Computed values

tetragonal Ag2FCl [P4/mmm, #123]
functional: PET-MAD-S 1.6 (machine-learned potential)
formation energy from the elements: -0.87 eV/atom